First-principles data

Calculations on a neutral silver-on-tin antisite defect in AgS4ScSn (Imma) (28-atom supercell, referenced to the pure elements) with DFT-PBEsol yield a defect formation energy of 2.39 eV.
Calculations on rutile (titania) with DFT-PBEsol yield a Voigt–Reuss–Hill shear modulus of 112.1 GPa, a Hill Young's modulus EH of 289.1 GPa, an elastic stiffness c11 of 278.1 GPa, an elastic stiffness c12 of 195.5 GPa, an elastic stiffness c13 of 162.1 GPa and an elastic stiffness c33 of 500.0 GPa. In the lab, TiO2 (P42/mnm) shows a shear modulus of 111 GPa (rutile), a Young's modulus of 284.2 GPa (rutile, polycrystal, 298 K), a C11 of 273 GPa (rutile, single crystal, 293 K), a C12 of 177 GPa (rutile, 298 K), a C13 of 149 GPa (rutile, single crystal, 293 K) and a C33 of 479 GPa (rutile, single crystal).
With DFT-r2SCAN, we obtain for a (010)-oriented surface of lapieite (CuNiS3Sb) (film thickness 7.4 Å) an average distance from each atom to its closest neighbor of 2.237 Å, a distance between the top and bottom atomic planes of the slab of 5.935 Å and a shortest interatomic distance of 2.110 Å.
With DFT-PBEsol, we obtain for a neutral antimony-on-thallium antisite defect in InSb4Tl (P6/mmm) (36-atom supercell, referenced to the pure elements) (remark: doubtful) a defect formation energy of 0.71 eV.
With DFT-r2SCAN, we obtain for a substitutional carbon impurity at the oxygen site (next to 3 Al and 1 Ti) in beta-aluminium titanate (1/30 substitution) a net spin magnetic moment per cell of 2 μB and a max. atomic spin moment ms of 1.019 μB.
Calculations on BiInMn2Pd4 (C2/m) with DFT-PBEsol yield a DOS near EF (about ±0.4 eV) of 0.469 states/eV per atom, a spin polarization around the Fermi energy of -21.74 % and a max. atomic spin moment ms of 4.025 μB.
Calculations on a (10-10)-oriented surface of BaMnP2Se8 (P-3) (film thickness 10.5 Å) with DFT-r2SCAN yield an electron affinity (EA) of 5.56 eV.
With DFT-r2SCAN, we obtain for a (11-20) slab of Br6CdInTl (approximately 10 Å thick, with Cl on the outermost Br sites) an ionization potential (IP) of 7.35 eV.
With PET-OMat-S (machine-learned potential), we obtain for a substitutional manganese impurity at the vanadium site in NbV4Zr (F-43m) (1/16 substitution) a ΔE_sub of -0.89 eV.
With DFT-PBEsol, we obtain for ordered Ba0.5Sr0.5BiCuS3 (Amm2) (remark: doubtful) an effective mass of electrons of 0.35 m_0.
Calculations on the (100) surface of V3Mo4 (I4/mmm) (7.6 Å film) with DFT-PBEsol yield an electron work function of 4.02 eV.
With DFT-r2SCAN, we obtain for a (11-20)-oriented surface of Mg5Zn (P-6m2) (film thickness 6.3 Å) a surface formation energy of 0.78 J m⁻².
Calculations on Hf substituting for Zr in ZrMnP (Pnma) (12.5% Hf) with DFT-HSE06 yield a DOS near EF (about ±0.4 eV) of 0.371 states/eV per atom, a spin polarization around the Fermi energy of -3.67 %, a net spin magnetic moment per cell of 18.77 μB and a max. atomic spin moment ms of 3.036 μB.
With DFT-HSE06, we obtain for a neutral native silicon interstitial in Ca2Pt3Si4Ti (P-4m2) (30-atom supercell, referenced to the pure elements) (remark: doubtful: it includes the strain energy of another functional's geometry) a defect formation energy of 1.67 eV.
With HSEsol, we obtain for a (101)-oriented surface of Ru5Sc4Zr (P4/mmm) (film thickness 12.5 Å) an electron work function of 3.52 eV.
Calculations on a neutral tantalum vacancy (site 1 of 5) in C2N3Ta5 (Cm) (30-atom supercell, referenced to the pure elements) with DFT-PBEsol yield a defect formation energy of 4.22 eV.
Calculations on a neutral aluminum-on-cobalt antisite defect in Al2Co2Ti (I4/mmm) (25 atoms per supercell) with PBEsol+DMFT yield a largest lasting magnetic moment of any d shell in the paramagnetic regime of 0.623 μB and an instantaneous d-shell moment (maximum over sites) of 1.664 μB.
Calculations on a (11-20)-oriented surface of BN2Sc (P3m1) (film thickness 6.1 Å) with vdW-DF-cx yield an ionization potential (IP) of 2.60 eV.
With DFT-r2SCAN, we obtain for a substitutional chromium impurity at the nickel site in beta1-trinickel silicide (1/24 substitution) a lattice parameter along the a axis of 3.478 Å, an average bond length at the dopant site (12 nearest neighbors) of 2.488 Å and a ΔV_atom/V_atom of 1.213 %.
With DFT-PBEsol, we obtain for a (10-10)-oriented surface of CePbRh (P-62m) (film thickness 6.5 Å) a DOS near EF (about ±0.2 eV) of 2.552 states/eV per atom, a spin polarization around the Fermi energy of 69.94 % and a max. atomic spin moment ms of 0.647 μB.
With DFT-HSE06, we obtain for ordered In0.8Al0.2P0.8Sb0.2 (I-4m2) a calculated direct gap Eg,dir of 1.040 eV.
With optB88-vdW, we obtain for a neutral carbon vacancy (site 7 of 7) in C7Nb2Ta4Ti (Cm) (42 atoms per supercell) a DOS near EF (about ±0.4 eV) of 0.353 states/eV per atom.
With r2SCAN+SOC, we obtain for a (010)-oriented surface of Ir2Rh3 (P2_1/m) (film thickness 3.8 Å) a DOS near EF (about ±0.2 eV) of 1.859 states/eV per atom.
With r2SCAN-L, we obtain for Ir8Rh2Co (C2/m) a DOS near EF (about ±0.4 eV) of 1.100 states/eV per atom, a spin polarization around the Fermi energy of 1.81 % and a max. atomic spin moment ms of 1.443 μB.
With DFT-HSE06, we obtain for a (10-10) slab of CsBr (caesium bromide) (thickness t ≈ 13 Å) a calculated electronic band gap of 4.78 eV.
Calculations on a neutral oxygen vacancy (next to 1 Ta and 1 Ti) in O12Sr4TaTi3 (Im-3m) (40-atom supercell, referenced to the pure elements) with MACE-MPA-0 (machine-learned potential) yield a defect formation energy of 6.63 eV.
Calculations on ordered LaYAl0.5Ga1.5 (P-4m2) with revTPSS (remark: doubtful: it includes the strain energy of another functional's geometry) yield a ΔH_mix relative to LaYAl2 (Fm-3m) and LaYGa2 (Fm-3m) of 5.373 meV atom⁻¹.
With HSEsol, we obtain for the (10-10) surface of Mg3Ir2CuIn3 (P-62m) (19.8 Å film) a calculated electronic band gap of 0.00 eV.
Calculations on a neutral tantalum vacancy (14-fold site) in PtTa8 (I4/mmm) (27 atoms per supercell) with DFT-HSE06 yield a DOS near EF (about ±0.4 eV) of 0.639 states/eV per atom.
With SevenNet-l3i5 (machine-learned potential), we obtain for CoRuY2 (Fm-3m) a cell volume per atom of 19.5 A^3/atom.
Calculations on the (110) surface of MgRuGa (I4mm) (13.5 Å film) with DFT-HSE06 yield a calculated electronic band gap of 0.00 eV.
Calculations on Co5IrRu4 (P3m1) with DFT-HSE06 (remark: doubtful: the cell isn't fully relaxed) yield an E_f of -0.03 eV per atom.